| Compound | Space group | Functional | Lattice parameter a [Å] | Unit-cell edge length b [Å] | Lattice constant c [Å] | Volumetric mass density [g cm⁻³] | Mean nearest-neighbor separation [Å] | ∠(a, c) of the conventional cell [deg] |
|---|---|---|---|---|---|---|---|---|
| CaPS3 | #12 | rev-vdW-DF2 | 6.512 | 11.29 | 6.869 | 2.311 | 2.204 | 107.8 |